Computed values

antipolar orthorhombic (Pbca) Hf0.5Zr0.5O2 with Ba on 6.25% of the cation sites and Ta on 12.5% of the cation sites (stress-free, one quasi-random Hf13Zr13Ta4Ba2O64 cell) was studied in r2SCAN+rVV10, where its effective number of nearest neighbors of Ba equals 7.0, its d_mean(Ba), bond length equals 2.512 angstrom, its effective number of nearest neighbors of O equals 3.2 and its d_mean(O), bond length equals 2.127 angstrom.